DFT results

r2SCAN+D3(BJ) run on K2SrSnBr6 (R3), neutral Br vacancy (site 1 of 2), 30-atom cell, from the pure elements (remark: doubtful: it includes the strain energy of another functional's geometry) finished: E_form = 3.64 eV
HSE06 run on BaSrZnAl (R3m), neutral O in an interstitial position, 28-atom cell finished: density of states within about 0.4 eV of the Fermi energy = 0.740 states/eV per atom
r2SCAN run on pyrochlore gadolinium zirconate, S-on-O substitution (next to 2 Zr), 1 in 28 finished: calculated largest eigenvalue gap in the neighborhood of the Fermi level = 3.503 eV, calculated HOMO-LUMO energy gap ΔE_HL = 3.503 eV
MACE-MPA-0 (machine-learned potential) run on Zr2AuAg (I4/mmm), Pt-on-Au substitution, 1 in 8 finished: substitutional energy = -0.77 eV
HSE12s run on Rb2SrSn2Se4 (010) surface (C2/m), 8.4 Å film finished: conduction band minimum below the vacuum level = 2.52 eV
PBEsol run on VGeO4 (I41md), (110) surface, 8.9 Å film finished: WF = 5.62 eV
MS1 run on BaAgSbSe3 (P21/m) finished: mean atomic volume = 28.6 Å^3/atom
HISS run on HgZn3SeTe3 (Amm2), neutral Te vacancy (next to 1 Hg and 3 Zn), 32-atom cell finished: calculated largest eigenvalue gap in the neighborhood of the Fermi level = 1.457 eV, calculated HOMO-LUMO energy gap ΔE_HL = 1.457 eV
HSE06 run on Sc5CO5 (100) surface (C2/m), 4.7 Å film finished: density of states within about 0.2 eV of the Fermi energy = 0.168 states/eV per atom
HSE06 run on ZrNb2N (P4/nmm) (remark: doubtful: it includes the strain energy of another functional's geometry) finished: E_f = -0.90 eV/atom
PBEsol+SOC run on D019 Fe3Ga (10-10) surface, 4.4 Å film finished: WF = 4.80 eV
PBEsol run on Hf2CoGe2 (Cmmm), Ir-on-Co substitution, 1 in 6 finished: substitutional energy = -0.74 eV
HSE06 run on MgLaSn (P63/mmc) finished: density of states within about 0.4 eV of the Fermi energy = 0.216 states/eV per atom
PET-MAD-S 1.6+D3(BJ) (machine-learned potential) run on RbScGeBr6 (P312) finished: lowest optical-branch frequency at the BZ center (negative for an imaginary mode) = 17.70 cm^-1
PBEsol run on CaMgAl (P-62m), Ge-on-Al substitution (next to 6 Ca and 3 Mg), 1 in 9 finished: substitutional energy = -1.34 eV
WC run on CaAuMg2Ga (Fmm2) finished: density of states within about 0.4 eV of the Fermi energy = 0.545 states/eV per atom
r2SCAN+SOC run on AuSnSb (R3), Zn-on-Au substitution (site 1 of 3), 1 in 12 finished: density of states within about 0.4 eV of the Fermi energy = 0.420 states/eV per atom
r2SCAN run on Au4AgSn (100) surface (C2/m), 9.6 Å film finished: average nearest-neighbor distance ⟨d_NN⟩ = 2.887 Å, z_max − z_min of the slab's atomic positions = 7.468 Å, shortest interatomic distance = 2.864 Å
PBEsol run on Ca2CoC (I-42d), Sr substituting for Ca, 1 in 12 finished: density of states within about 0.4 eV of the Fermi energy = 0.609 states/eV per atom
MACE-MPA-0 (machine-learned potential) run on Ru4FeAl5 (P4/mmm) finished: lowest optical-branch frequency at the BZ center (negative for an imaginary mode) = 77.73 cm^-1
HSE06 run on Cd4Zn3S7 (Imm2), As-on-S substitution (site 4 of 7), 1 in 14 finished: calculated largest eigenvalue gap in the neighborhood of the Fermi level = 1.543 eV, calculated HOMO-LUMO energy gap ΔE_HL = 0.000 eV
GFN1-xTB (tight binding) run on ordered Sn0.125Ge0.25Si0.625 (P-42m) finished: mean atomic volume = 23.6 Å^3/atom
HISS run on VMoPt14 (P4/mmm), neutral Pt vacancy (site 1 of 5), 32-atom cell finished: density of states within about 0.4 eV of the Fermi energy = 0.497 states/eV per atom, spin polarisation near the Fermi level = -32.74 %, maximum spin magnetic moment on a single atom = 2.033 μB
HSE06 run on RbBrCl2 (R-3m), Te substituting for Br, 1 in 12 (remark: doubtful: it includes the strain energy of another functional's geometry) finished: substitutional energy = 0.63 eV
r2SCAN+rVV10 run on Ba2CaPt7Al2 (R-3m), neutral Pt on the Al site, 48-atom cell finished: density of states within about 0.4 eV of the Fermi energy = 0.390 states/eV per atom
r2SCAN run on Sr2Rh4NiSb3 (C222) finished: cell length a = 6.224 Å, unit cell dimension b = 6.229 Å, lattice constant c = 10.72 Å
HSE06 run on Co2ZrSi2 (I4/mmm) finished: density of states within about 0.4 eV of the Fermi energy = 0.294 states/eV per atom
r2SCAN+D3(BJ) run on Sn2Pt2S5Se3 (Pm), neutral Se vacancy (site 2 of 3), 24-atom cell finished: calculated largest eigenvalue gap in the neighborhood of the Fermi level = 0.221 eV, calculated HOMO-LUMO energy gap ΔE_HL = 0.221 eV
r2SCAN+D3(BJ) run on Zr2VTe6 (C2/m), two-dimensional (2D) nanosheet, 2 layers finished: average nearest-neighbor distance ⟨d_NN⟩ = 2.814 Å, thickness excluding van der Waals radii = 10.39 Å, mean interlayer d-spacing = 6.743 Å
r2SCAN run on V11Ru (001) surface (Immm), 6.2 Å film finished: calculated band-gap energy = 0.00 eV
r2SCAN+D3(BJ)-ATM run on MgPt3 (Cmmm), neutral Mg on the Pt site (next to 4 Mg and 8 Pt), 32-atom cell finished: density of states within about 0.4 eV of the Fermi energy = 0.550 states/eV per atom
optB88-vdW run on ZnAl (P4/nmm), (100) surface, 9.8 Å film (remark: doubtful) finished: density of states within about 0.2 eV of the Fermi energy = 0.300 states/eV per atom